First-principles data

formula & case & theory & remark & result \\
\hline
BHCl adsorbed on Mo(110) & - & RPBE//rev-vdW-DF2 & the same calculation in rev-vdW-DF2 missed its lab check & formation energy referenced to gas-phase BH$_{3}$, HCl and H$_{2}$ -2.33 eV \\
alpha-quartz silica & vanadium dopant on a Si site & HSE06 & this method missed its lab check & upper limit of the stable charge-state range 1 e; q$_{min}$ (lowest stable charge state) -1 e \\